* glassy Si0.54Zr0.25Al0.21O0.74N0.77: r²SCAN+rVV10 (remark: a learned potential made the glass) density 3.618 g/cc, modulus of elasticity in tension 152 GPa, mean cation coordination number 4.54, average distance between bonded atoms 1.887 Å, ΔE_form -2.14 eV/atom